First-principles data

GaAs(110) (clean surface), Ti atom (in C6H18N3Ti; bonded to 3 N, and to As of the surface) of the adsorbed product of the step Ti(NMe2)4 → Ti(NMe2)3* + NMe2*, surface coverage 0.74 nm⁻² by r2SCAN ΔSCF on r2SCAN+rVV10 geometries (remark: not checked against measurements; the product may have lower forms; less sure for a transition metal in a compound) → initial-state part of the Ti 2p3/2 shift (relative to Ti bonded to 4 N in gaseous Ti(NMe2)4) 2.42 eV
fluorinated monoclinic HfO2(001), with 7.6 bridging F per nm², Ti atom (bonded to 4 Cl, and to O of the surface) of intact adsorbed TiCl4, coverage 0.95 per nm² by r2SCAN ΔSCF on r2SCAN+rVV10 geometries (remark: not checked against measurements; one of several forms of this termination; the surface is metastable, as it has a lower form; less sure for a transition metal in a compound) → initial-state part of BE(Ti 2p3/2) − BE(2p3/2 of Ti bonded to 4 Cl in TiCl₄ gas) 0.33 eV
hydroxylated monoclinic ZrO₂(1̄11) surface (4.5 bridging OH/nm²), Ti atom (in Cl3Ti; bonded to 3 Cl, and to 2 O of the surface) of the adsorbed product of the step O-H* + TiCl4 → O-TiCl3* + HCl, surface coverage 0.75 nm⁻² by r2SCAN ΔSCF on r2SCAN+rVV10 geometries (remark: not checked against measurements; the product may have lower forms; less sure for a transition metal in a compound) → initial-state part of BE(Ti 2p3/2) − BE(2p3/2 of Ti bonded to 4 Cl in TiCl₄ gas) -1.66 eV
TiN(100) (clean surface), surface Ti atom (bonded to 5 N, and to Cl of the adsorbate; level with the adsorbate-free surface's top heavy atom; one of 3 alike) beside intact adsorbed MoOCl4, surface coverage 0.86 nm⁻² by r2SCAN ΔSCF on r2SCAN+rVV10 geometries (remark: its lab check passed, but had no case like this; partly dissociated, with a bond stretched by over 18%; may be in another magnetic state) → Ti 2p3/2 BE shift from the substrate line (initial-state part only) 0.37 eV